Computed values

r²SCAN gives an aluminum–fluorine defect pair (Al(Zr)–F(O)) in monoclinic zirconia a lowest calculated energy vs. the NN pair (charge 0, separation 4.91 Å) of 0.39 eV and a lowest calculated energy vs. the NN pair (charge 0, separation 5.02 Å) of 0.43 eV.

r²SCAN gives an arsenic–boron defect pair (As(Ga)–B(Ga)) in zinc-blende gallium arsenide (F-43m) a lowest calculated energy vs. the NN pair (charge +2, separation 5.67 Å) of -0.02 eV.

r²SCAN predicts that a carbon–zinc defect pair (C(Si)–Zn(Si)) in diamond cubic silicon has a lowest calculated energy vs. the NN pair (charge -2, separation 3.85 Å) of 0.49 eV, a lowest calculated energy vs. the NN pair (charge -2, separation 4.52 Å) of 0.62 eV and a lowest calculated energy vs. the NN pair (charge -2, separation 5.45 Å) of 0.58 eV.

r²SCAN gives a nitrogen–scandium defect pair (N(C)–Sc(Si)) in 4H-silicon carbide (P6₃mc) a lowest calculated energy vs. the NN pair (charge 0, separation 3.61 Å) of 1.09 eV.